{"formula": "SnAuPd", "sg": "I4mm, No. 107", "case": "lattice fixed to that of AgAuSn", "xc": "HSE06", "density of states N(E) averaged over approximately EF ± 0.2 eV [states/eV per atom]": 0.357}
{"formula": "fcc Pd", "case": "(110) plane strained biaxially by +0.8%", "xc": "AM05", "density of states N(E) averaged over approximately EF ± 0.2 eV [states/eV per atom]": 2.231, "average Fermi velocity [10⁵ m/s]": 2.961, "Drude plasma energy ħω_p averaged over directions [eV]": 7.441, "direction-averaged resistivity scaling figure of merit (ρ0λ) [10⁻¹⁶ Ω m²]": 4.068, "elastic strain energy [meV/atom]": 1.530, "average in-plane stress (tensile positive) [GPa]": 2.185, "measured": "unstrained Pd (Fm-3m): plasma energy = 5.5 eV"}
{"formula": "RhPdAs", "sg": "F-43m", "xc": "PBEsol", "density of states N(E) averaged over approximately EF ± 0.2 eV [states/eV per atom]": 0.606, "average Fermi velocity [10⁵ m/s]": 4.164, "shear modulus (VRH average) [GPa]": 26.15, "isotropic Young's modulus in the Voigt–Reuss–Hill (VRH) scheme [GPa]": 74.96, "elastic constant C11 [GPa]": 199.6, "elastic constant C12 [GPa]": 182.3}
{"formula": "HfNb2Mo3", "sg": "Amm2", "case": "on the lattice of TiNb2Mo3", "xc": "PBEsol", "density of states N(E) averaged over approximately EF ± 0.2 eV [states/eV per atom]": 0.848, "Drude plasma energy ħω_p averaged over directions [eV]": 6.913, "direction-averaged resistivity scaling figure of merit (ρ0λ) [10⁻¹⁶ Ω m²]": 6.798}
{"formula": "ordered Zr2CTe0.5Se0.5", "sg": "P-6m2, No. 187", "xc": "r²SCAN", "density of states N(E) averaged over approximately EF ± 0.2 eV [states/eV per atom]": 0.211}
{"formula": "FePdOTe", "sg": "P4/nmm, No. 129", "xc": "PBEsol", "density of states N(E) averaged over approximately EF ± 0.2 eV [states/eV per atom]": 0.796, "spin polarization ratio near the Fermi energy [%]": -37.91, "shear modulus (VRH average) [GPa]": 35.11, "isotropic Young's modulus in the Voigt–Reuss–Hill (VRH) scheme [GPa]": 95.55, "elastic constant C11 [GPa]": 254.2, "elastic constant C12 [GPa]": 164.1}
{"formula": "AlLaSn", "sg": "P63/mmc", "xc": "PBEsol", "remark": "doubtful", "density of states N(E) averaged over approximately EF ± 0.2 eV [states/eV per atom]": 0.253}
{"formula": "Zr2Cu", "sg": "C2/m, No. 12", "xc": "r²SCAN", "density of states N(E) averaged over approximately EF ± 0.2 eV [states/eV per atom]": 0.934}